Calculated properties

DFT (r2SCAN) run on wurtzite AlN in P6₃mc, Ga substituting for Al adjacent to Hf substituting for Al, charge +1, atom: N with 2 Al at 1.90 Å, 1 Ga at 1.97 Å and 1 Hf at 2.04 Å, 2.0 Å from the defect finished: net Bader charge on N in the ground state = -2.02 e, change in N Bader charge relative to the perfect crystal = 0.39 e